First-principles data

r2SCAN on HSE06 geometries run on monoclinic Ga2O3, Ca-for-Ga substitution complexed with a Cl-for-O substitution (Ca_Ga–Cl_O), charge +2, spin 1, on the Ga site with 4 O at a mean 1.84 Å and the O site with 3 Ga at a mean 1.91 Å, about C1 symmetry, nucleus: O with 2 Ga at 1.89 to 2.00 Å and 1 Ca at 2.18 Å, with the most spin (remark: in a test radical the isotropic part was over 25% off the all-electron value) finished: Fermi contact hyperfine coupling a_iso of ¹⁷O = -46.3 MHz, anisotropic ¹⁷O hyperfine coupling constant b (A∥ = a + 2b) = -55.0 MHz
HSE06 run on baddeleyite (ZrO2), Hf-for-Zr substitution complexed with a Nb-for-Zr substitution (Hf_Zr–Nb_Zr), charge -1, spin 1, about C1 symmetry, nucleus: O with 2 Zr at 2.01 to 2.09 Å and 1 Nb at 2.14 Å, 2.14 Å from the atom with the most spin finished: Fermi contact hyperfine coupling a_iso of ¹⁷O = 3.30 MHz, anisotropic ¹⁷O hyperfine coupling constant b (A∥ = a + 2b) = -1.36 MHz, ¹⁷O CQ = -1.40 MHz, quadrupolar asymmetry parameter ηQ = 0.40, net unpaired spin inside the atomic Voronoi polyhedron = 0.069 electrons, net s-electron spin within the atom's projector augmented-wave sphere = -0.001 electrons